Calculated properties

DFT-PBEsol run on CoNi5Cu2 in Pm finished: net magnetic moment μ = 0.56 μB/atom
PW91 run on Co3Cu(111) slab in Pm-3m, 8.2 Å film finished: net magnetic moment μ = 1.31 μB/atom
DFT-PBE run on metallic rhodium, (110) thin film, about 13 Å thick, with Ni for the outermost Rh finished: net magnetic moment μ = 0.00 μB/atom
BLYP run on NiAs-type chromium monoselenide (remark: not the ground state) finished: net magnetic moment μ = 1.92 μB/atom
DFT (LDA) run on elemental iron, (110) thin film, about 11 Å thick, with Ir for the outermost Fe (remark: doubtful) finished: net magnetic moment μ = 0.00 μB/atom
LAK run on CoAu in P4/mmm finished: net magnetic moment μ = 0.97 μB/atom
DFT-PBE run on Heusler Co2FeSi(110) slab, 4.0 Å film finished: net magnetic moment μ = 1.27 μB/atom
DFT-PBEsol run on iron monoantimonide(11-20) slab in P6_3/mmc, 8.0 Å film finished: net magnetic moment μ = 0.96 μB/atom
revTPSS run on Fe6NiPt in P-6m2 finished: net magnetic moment μ = 2.20 μB/atom
DFT-PBE run on NiTi2, (111) thin film, about 10 Å thick, with Ta for the outermost Ti finished: net magnetic moment μ = 0.32 μB/atom
DFT-PBEsol run on Mn2CoZnF8 in P2/m finished: net magnetic moment μ = 1.08 μB/atom
rev-vdW-DF2 run on SeTeV in P-3m1, two-dimensional (2D) nanosheet, 3 layers finished: net magnetic moment μ = 0.30 μB/atom